r²SCAN+D3(BJ) predicts that NbTe<sub>3</sub>Se<sub>8</sub> (No. 12) (remark: doubtful: the cell and its end members may not have kept one structure) has a mixing energy relative to TeSe<sub>2</sub> and NbSe<sub>2</sub> in the C2/m structure of 29.73 meV atom⁻¹.